Calculated properties

| Compound | Theory | Largest paramagnetic-state d-shell local moment at long times [μB] | max. instantaneous d moment [μB] | Mass enhancement factor |
|---|---|---|---|---|
| ThCr2Si2-type ScCo$_2$Si$_2$ | PBEsol+DMFT | 0.102 | 1.351 | 1.200 |